Simulation summary

Q: What does AM05 give for the Sc_Zr defect in a sheet of ZrSnSe₄ (1 in 4)?
A: The work function is 6.10 eV.

Task: estimate the DFT-PBEsol result for Pb substituting for Bi in a sheet of GeBiSbTe4 (1 in 4) (remark: doubtful: the k-mesh, or the interpolation on it, may be too coarse).
Answer: work function 5.07 eV

Q: What does DFT-PBEsol give for the Y₅CN₄ (11-20) surface [R-3m] (3.4 Å film)?
A: The work function is 2.57 eV.

Task: estimate the DFT-HSE06 result for the CrRh₈ (1 0 0) surface [I4/mmm] (8.0 Å film).
Answer: work function 4.21 eV

Q: What does DFT (LDA) give for the Ga₂V₂O₇ (0 1 0) surface [C2/m] (4.3 Å film)?
A: The work function is 4.62 eV.

Task: estimate the DFT-r2SCAN result for the Mn₂Co₄Ga₂C (1 0 1) surface [I4/mmm] (4.2 Å film) (remark: doubtful).
Answer: work function 4.33 eV

Task: estimate the vdW-DF-cx result for the Pd₅Te (0 1 0) surface [C2/m] (7.9 Å film).
Answer: work function 4.43 eV

Task: estimate the r2SCAN+SOC result for the La₂Ir (10-10) surface [P-3m1] (3.6 Å film).
Answer: work function 2.95 eV

Q: What does DFT-PBEsol give for the TaNb₂WC₄ (11-20) surface [R3m] (7.8 Å film)?
A: The work function is 4.16 eV.

Task: estimate the DFT-HSE06 result for the LaRhSi₂ (0 0 1) surface [Cmcm] (8.4 Å film).
Answer: work function 3.93 eV

Task: estimate the DFT-r2SCAN result for the TiRu₃RhAl₃ (1 1 0) surface [P4mm] (4.2 Å film).
Answer: work function 4.70 eV

Task: estimate the DFT-r2SCAN result for a thin film exposing the (10-10) face of SrMgAg₂Ga₂ (about 12 Å thick).
Answer: work function 4.20 eV

Task: estimate the N12 result for the Sr₄RhAg (0 0 1) surface [C2/c] (11.5 Å film).
Answer: work function 2.22 eV

Q: What does WC give for the Mg₃Y₃Au₂Cu (10-10) surface [P-62m] (13.0 Å film)?
A: The work function is 2.60 eV.

Task: estimate the HSE12s result for the (10-10) surface of LaRu2NiGa4 [R-3m] (3.6 Å film).
Answer: work function 3.69 eV

Q: What does DFT-PBEsol give for the MgLaNi₂Si₂ (11-20) surface [P-3m1] (4.1 Å film)?
A: The work function is 3.73 eV.

Task: estimate the OFR2 result for the SrPdZnSn₂ (1 0 0) surface [P4/nmm] (4.5 Å film).
Answer: work function 3.82 eV

Task: estimate the DFT-PBEsol result for the YPd₅Al₂ (1 0 0) surface [I4/mmm] (8.2 Å film).
Answer: work function 4.31 eV

Task: estimate the DFT-PBEsol result for the Pt₂SnBi (0 0 1) surface [Pmmn] (14.8 Å film).
Answer: work function 4.22 eV

Q: What does DFT-HSE06 give for the SrB₆ (1 1 0) surface [Pm-3m] (8.9 Å film) (remark: doubtful)?
A: The work function is 4.97 eV.
When SrB6 (Pm-3m) is measured, the work function is 2.67 eV (thermionic emission).

Task: estimate the DFT-PBEsol result for the TiNb₂Ga₄ (1 0 1) surface [I4/mmm] (4.2 Å film).
Answer: work function 4.52 eV

Q: What does HSE12 give for the (001) surface of LaCoAl [P21/c] (10.1 Å film)?
A: The work function is 2.98 eV.

Q: What does r2SCAN+SOC give for the Y₄Au₃Zn (1 1 0) surface [P4/mmm] (7.5 Å film)?
A: The work function is 3.40 eV.

Task: estimate the HSEsol result for the ScPtIn₂ (0 0 1) surface [Cmcm] (3.8 Å film).
Answer: work function 3.96 eV

Q: What does HSEsol give for the Zr₄CuGa (1 0 1) surface [P4/mcc] (8.1 Å film)?
A: The work function is 3.53 eV.

Q: What does SCAN+rVV10 give for an isolated sheet of ordered Hf₀.₅Zr₀.₅S₁.₂₅Te₀.₇₅ [Pm] (2 layers) (remark: doubtful)?
A: The work function is 5.15 eV.

Task: estimate the TM result for the (110) surface of ScNi [Pm-3m] (13.3 Å film).
Answer: work function 3.66 eV

Task: estimate the vdW-DF3-opt2 result for the Pt₅Au₄ (1 0 0) surface [I4/mmm] (8.5 Å film).
Answer: work function 5.51 eV

Task: estimate the DFT-HSE06 result for the InSn₂Te₃ (11-20) surface [P-3m1] (6.6 Å film).
Answer: work function 4.53 eV

Q: What does DFT-r2SCAN give for the In₃BiTe₄ (1 0 0) surface [I4/mmm] (12.5 Å film)?
A: The work function is 4.35 eV.

Task: estimate the DFT-r2SCAN result for the ZrCuSi (0 0 1) surface [Pnma] (10.8 Å film).
Answer: work function 3.36 eV

Task: estimate the DFT-PBEsol result for the (110) surface of Rb2Ni3S4 [Fmmm] (7.5 Å film) (remark: doubtful).
Answer: work function 3.98 eV